* PdSe (space group F-43m): DFT-PBE electronic density of states near the Fermi level (within about 0.2 eV) 0.886 states/eV per atom, Fermi-surface average of vF 6.329 10⁵ m/s
* ordered Sn₀.₅Si₀.₅O₂ (space group Cmmm, no. 65), +0.8% biaxial strain in the (001) plane: r2SCAN+D3(BJ) calculated smallest direct gap 2.941 eV
* ordered Cs₀.₅Rb₀.₅I (space group P3̄m1, no. 164): DFT-PBE bulk elastic modulus 12 GPa
* ordered Sn₀.₅Ge₀.₅Sb₂Te₄, sheet, +0.8% uniaxial strain in its plane, at right angles to a shortest lattice vector: DFT-PBE a 4.299 angstrom, b-axis lattice constant 7.531 angstrom, average nearest-neighbor distance ⟨dNN⟩ 3.000 angstrom, z_max − z_min of the atomic positions 11.31 angstrom, distance from germanium to the closest atom in its first coordination shell 2.812 angstrom, longest Ge–neighbour distance in the first coordination sphere 2.838 angstrom
* ordered Si₀.₅Sn₀.₅ (space group Ama2, no. 40): GFN1-xTB (tight binding) cell volume per atom 26.7 Å³/atom
* NiSi₂ (space group Fm3̄m, no. 225): DFT (LDA) (remark: without LO-TO splitting) highest-frequency Γ mode without LO–TO splitting 336 cm^-1
* AlGaIn₄P₆ (space group Pm, no. 6), +1.5% uniaxial strain along [100]: DFT-PBE a 7.220 angstrom, b-axis lattice constant 4.082 angstrom, cell length c 10.03 angstrom, volumetric mass density 4.168 g/cm^3, average nearest-neighbor distance ⟨dNN⟩ 2.472 angstrom, distance from phosphorus to the closest atom in its first coordination shell 2.398 angstrom
* BrCrS, sheet, -2.4% uniaxial strain in its plane, at right angles to a shortest lattice vector: WC net magnetic moment μ 1.00 μB/atom